DFT results

Within r²SCAN+rVV10, F-covered W(100) at a coverage of 2.5 F atoms/nm², starting from the clean surface (A = 0.80 nm² per surface cell) (remark: r2SCAN+rVV10's magnetism here may be an artefact) is found to have an initial-state mean Bader charge of the surface tungsten atoms that go on to bond 1 added F of -0.11 e, a mean Bader charge of surface W bonded to 1 added F, after modification of 0.52 e, a ⟨d(W–W)⟩ of the intact back bonds before modification for surface W bonded to 1 of the added F atoms of 2.730 Å and an avg. W-W back bond length, modified surface, intact bonds, surface W with 1 added F of 2.784 Å. β-Si₃N₄(101̄0) with 3.0 × 10¹⁴ H atoms/cm² adsorbed on the previously clean surface (A = 1.32 nm² per surface cell) was studied in r²SCAN+rVV10 (remark: a rebuilt layer, which a real surface needn't reach), where its initial-state mean Bader charge of the surface nitrogen atoms that go on to bond 1 added H equals -2.28 e, its mean Bader charge of surface N bonded to 1 added H, after modification equals -2.04 e, its initial mean bond distance to back-bonded Si neighbours, intact bonds, for surface N that takes up 1 added H equals 1.614 Å and its avg. N-Si back bond length, modified surface, intact bonds, surface N with 1 added H equals 1.693 Å. Within r²SCAN+rVV10, I-covered Nb(110) at a coverage of 4.3 I atoms/nm², starting from the clean surface (A = 0.92 nm² per surface cell) is found to have an initial-state mean Bader charge of the surface niobium atoms that go on to bond 1 added I of -0.10 e, a mean Bader charge of surface Nb bonded to 1 added I, after modification of 0.05 e, a ⟨d(Nb–Nb)⟩ of the intact back bonds before modification for surface Nb bonded to 1 of the added I atoms of 2.827 Å and an avg. Nb-Nb back bond length, modified surface, intact bonds, surface Nb with 1 added I of 2.816 Å. initially bare anatase TiO2(001), after adsorbing 3.1 HF per nm² (1.28 nm² cell) was studied in r²SCAN+rVV10 (remark: a rebuilt layer, which a real surface needn't reach; the starting surface has a lower form), where its initial-state mean Bader charge of the surface titanium atoms that go on to bond 1 added F equals 2.29 e, its mean Bader charge of surface Ti bonded to 1 added F, after modification equals 2.35 e, its initial mean bond distance to back-bonded O neighbours, intact bonds, for surface Ti that takes up 1 added F equals 1.908 Å and its avg. Ti-O back bond length, modified surface, intact bonds, surface Ti with 1 added F equals 1.924 Å. Within r²SCAN+rVV10, the clean (2×2) adatom-reconstructed Si(111) surface, with rest atoms, after uptake of 7.8 Br atoms/nm² (A = 1.53 nm² per surface cell) (remark: a rebuilt layer, which a real surface needn't reach) is found to have an initial-state mean Bader charge of the surface silicon atoms that go on to bond 1 added Br of 0.01 e, a mean Bader charge of surface Si bonded to 1 added Br, after modification of 0.60 e, a ⟨d(Si–Si)⟩ of the intact back bonds before modification for surface Si bonded to 1 of the added Br atoms of 2.394 Å and an avg. Si-Si back bond length, modified surface, intact bonds, surface Si with 1 added Br of 2.346 Å. Within r²SCAN+rVV10, F/GaN(101̄0) with 8.1 F atoms nm⁻² adsorbed on the originally clean surface (A = 0.99 nm² per surface cell) (remark: a rebuilt layer, which a real surface needn't reach) is found to have an initial-state mean Bader charge of the surface gallium atoms that go on to bond 1 added F of 1.62 e, a mean Bader charge of surface Ga bonded to 1 added F, after modification of 1.74 e, an initial mean bond distance to back-bonded N neighbours, intact bonds, for surface Ga that takes up 1 added F of 1.910 Å and an avg. Ga-N back bond length, modified surface, intact bonds, surface Ga with 1 added F of 1.915 Å. Within r²SCAN+rVV10, initially bare tetragonal SrTiO3(001), TiO2-ended, after replacing 2.5 O per nm² by 2 Cl each (1.21 nm² cell) is found to have an initial-state mean Bader charge of the surface titanium atoms that go on to bond 1 added Cl of 2.29 e, a mean Bader charge of surface Ti bonded to 1 added Cl, after modification of 2.26 e, an initial mean bond distance to back-bonded O neighbours, intact bonds, for surface Ti that takes up 1 added Cl of 1.920 Å and an avg. Ti-O back bond length, modified surface, intact bonds, surface Ti with 1 added Cl of 1.941 Å. Within r²SCAN+rVV10, 4H-SiC(112̄0) with 3.7 HF nm⁻² adsorbed on the initially clean surface (A = 1.07 nm² per surface cell) is found to have an initial-state mean Bader charge of the surface carbon atoms that go on to bond 1 added H of -2.78 e, a mean Bader charge of surface C bonded to 1 added H, after modification of -2.22 e, an initial mean bond distance to back-bonded Si neighbours, intact bonds, for surface C that takes up 1 added H of 1.799 Å and an avg. C-Si back bond length, modified surface, intact bonds, surface C with 1 added H of 1.867 Å.